First-principles data

compound & case & method & remark & result \\
\hline
antipolar orthorhombic Pbca ZrO2 with 1.56% uncompensated O vacancies on the O sites & epitaxially matched to polar-phase (111) at 0% in-plane biaxial strain, oriented to minimize its own energy, Zr32O63 cell & r²SCAN+rVV10 & - & effective coordination number of Zr 6.7; mean bond length of Zr 2.150 Å; effective coordination number of O 3.4; mean bond length of O 2.148 Å \\
periodic stack of TiO2 and ZrO2 (101) layers sharing one rutile lattice & alternating 2 and 2 cation layers, stress-free, space group P21/c & r²SCAN+rVV10 & not checked against measurements & effective coordination number of Zr 6; largest displacement of Zr from its ideal site 0.11 Å; largest displacement of O from its ideal site 0.21 Å \\